* a-GaZnO (Ga:Zn = 5:1), O atom (neighbours Ga at 1.80 Å (which has 4 O), Ga at 1.80 Å (4 O); 2.58 Å from the defect) at an O vacancy with one H 2.9 Å away (charge -1; as H on metal; the missing O was bonded to 3 Ga; the metals nearest to the vacant site are Ga at 1.5 Å, Ga at 1.6 Å, Ga at 2.1 Å, Ga at 3.1 Å and Ga at 3.5 Å): LAK on r²SCAN geometries (remark: such values missed their lab check; a learned potential made the glass; metals trap two of the electrons) quadrupole coupling C_Q of ¹⁷O -6.38 MHz, field-gradient asymmetry η 0.10
* a-InGaO (In:Ga = 1:1), O atom (bonded to 1 In and 2 Ga; 2.17 Å from the defect) at an O vacancy (charge +2; the missing O was bonded to 1 In and 3 Ga; nearest metals Ga at 2.2 Å, Ga at 2.3 Å, Ga at 2.3 Å, In at 2.7 Å and Ga at 3.0 Å): r2SCAN meta-GGA (remark: such values missed their lab check; a learned potential made the glass) quadrupole coupling C_Q of ¹⁷O 5.24 MHz, field-gradient asymmetry η 0.45
* a-InZnO (In:Zn = 5:1), O atom (bonded to 3 In and 1 Zn at 2.02 to 2.44 Å), defect-free quenched configuration #7: r2SCAN meta-GGA (remark: such values missed their lab check; a learned potential made the glass; the sign means little, as η is near 1) quadrupole coupling C_Q of ¹⁷O -2.87 MHz, field-gradient asymmetry η 0.96
* a-InGaO (In:Ga = 1:5), O atom (bonded to 3 Ga; 3.04 Å from the defect) at an O vacancy holding one H (charge +1; as H on metal; the missing O was bonded to 3 Ga; nearest metals Ga at 1.9 Å, Ga at 2.1 Å, Ga at 2.4 Å, Ga at 3.4 Å and Ga at 3.6 Å): r2SCAN meta-GGA (remark: such values missed their lab check; a learned potential made the glass; includes a lasting rearrangement of the glass) quadrupole coupling C_Q of ¹⁷O 6.96 MHz, field-gradient asymmetry η 0.10
* amorphous phase of In-Ga-Zn-O with 4:2:3 cation stoichiometry, O atom (bonded to 3 In and 1 Zn; 2.93 Å from the defect) at an O vacancy (charge +2; the missing O was bonded to 4 In; nearest metals In at 2.3 Å, In at 2.5 Å, In at 2.6 Å, Zn at 3.2 Å and In at 3.4 Å): HSE06 on r²SCAN geometries (remark: such values missed their lab check; a learned potential made the glass) quadrupole coupling C_Q of ¹⁷O 3.09 MHz
* amorphous-phase In2O3, O atom (bonded to 4 In; 3.83 Å from the defect) at interstitial H (charge +1; as a hydroxyl; nearest metals In at 2.5 Å, In at 2.6 Å, In at 2.6 Å, In at 3.0 Å and In at 3.4 Å): LAK on r²SCAN geometries (remark: such values missed their lab check; a learned potential made the glass; the sign means little, as η is near 1) quadrupole coupling C_Q of ¹⁷O 2.32 MHz
* a-InGaO (In:Ga = 1:2), O atom (bonded to 3 In and 1 Ga; 3.88 Å from the defect) at interstitial H (charge -1; as a hydroxyl; nearest metals Ga at 2.4 Å, Ga at 2.6 Å, In at 2.7 Å, Ga at 2.9 Å and In at 2.9 Å): LAK on r²SCAN geometries (remark: such values missed their lab check; a learned potential made the glass; metals trap two of the electrons, and in HSE06 such forms are almost never as stable as charge +1; includes a lasting rearrangement of the glass) quadrupole coupling C_Q of ¹⁷O -1.94 MHz
* amorphous In-Ga-Zn oxide (In:Ga:Zn = 1:4:1), O atom (bonded to 2 Ga and 1 Zn; 3.61 Å from the defect) at an O vacancy holding two H (charge 0; as two H on metals; the missing O was bonded to 2 Ga and 1 Zn; nearest metals Ga at 1.8 Å, Ga at 2.4 Å, Zn at 2.6 Å, Ga at 3.0 Å and Ga at 3.6 Å): r2SCAN meta-GGA (remark: such values missed their lab check; a learned potential made the glass; includes a lasting rearrangement of the glass) quadrupole coupling C_Q of ¹⁷O 5.57 MHz, field-gradient asymmetry η 0.62